DFT results

[rev-vdW-DF2] Ru(Me-amd)2 adsorbed on Ru(10-11), Me-amd: N,N'-dimethylacetamidinate (remark: this method missed its lab check): formation energy w.r.t. Ru(s) + CH4(g) + NH3(g) + H2(g) = 5.11 eV
[RPBE//rev-vdW-DF2] atomic H on the mixed Hf/N-terminated HfN(100) surface (remark: the same calculation in rev-vdW-DF2 missed its lab check; the program warned about an electronic state): formation energy referenced to gas-phase H2 = -0.36 eV
[rev-vdW-DF2] CH2CHCHC/Ir(211) adsorption system (remark: this method missed its lab check): reaction energy of formation from gaseous CH4 and gaseous H2 = 2.58 eV
[rev-vdW-DF2] Rh(CH3C(O)CC(CH3)O)(acac)2 adsorbed on Al/Rh-terminated RhAl(110), acac: acetylacetonate (remark: this method missed its lab check; the surface itself rearranges; close to its periodic image, so may depend on the cell's size): formation energy w.r.t. Rh(s) + CH4(g) + H2O(g) + H2(g) = 13.77 eV
[optB88-vdW//rev-vdW-DF2] cyclo-CH(O)CHCHCHCHCH adsorbed on Mo(111) (remark: the same calculation in rev-vdW-DF2 missed its lab check): E_f [H2O(g)/CH4(g)/H2(g) reference] = 4.26 eV
[HSE06 hybrid DFT] substitutional F at the O site in low-density amorphous InGaZnO4 (ρ = 5.24 g/cm³), mean across 3 sites, defect anion's nearest neighbours 1 In and 1 Zn, Fermi level at Ec, referred to ½F2 and ½O2 (remark: a learned potential made the glass; not checked against measurements; some of its traps are shallow in r2SCAN, and may ionise in a larger cell): formation energy at charge -1 = 0.05 eV
[HSE06 (relaxed in HSE06)] F on O's site in amorphous In-Ga-Zn oxide (In:Ga:Zn = 3:1:1), at an O site originally bonded to Zn at 1.96 Å, Zn at 2.06 Å, In at 2.08 Å, Zn at 2.14 Å, Fermi level at the conduction band minimum, against ½F2 and ½O2 (remark: a learned potential made the glass; not checked against measurements; one site in one model): formation energy at charge +1 = -1.46 eV
[optB88-vdW//rev-vdW-DF2] CCHCHCHCCHCH2CO/Rh(211) adsorption system (remark: the same calculation in rev-vdW-DF2 missed its lab check): E_f [CH4(g)/H2O(g)/H2(g) reference] = 7.05 eV
[r²SCAN+rVV10//rev-vdW-DF2] TaCpN adsorbed on N-terminated ε-TaN(10-11) (remark: the same calculation in rev-vdW-DF2 missed its lab check): formation energy w.r.t. Ta(s) + CH4(g) + NH3(g) + H2(g) = 3.11 eV
[optB88-vdW//rev-vdW-DF2] CH3CH(CH3)NCHCNCH(CH3)CH3 on the Si-terminated (111) surface of CoSi2 (remark: the same calculation in rev-vdW-DF2 missed its lab check): E_f [CH4(g)/NH3(g)/H2(g) reference] = 5.84 eV
[HSE06 hybrid DFT] interstitial F in amorphous In-Ga-Zn oxide (In:Ga:Zn = 1:3:2), at a site where it rests at charge -1 as a fluoride ion, with F bonded to In at 2.24 Å, Ga at 2.26 Å, Fermi level at the conduction band minimum, against ½F2 (remark: a learned potential made the glass; not checked against measurements; one site in one model): formation energy at charge -1 = -3.45 eV
[optB88-vdW//rev-vdW-DF2] CHOH adsorbed on Ni/Si-terminated NiSi(111) (remark: the same calculation in rev-vdW-DF2 missed its lab check): E_f [CH4(g)/H2O(g)/H2(g) reference] = 1.20 eV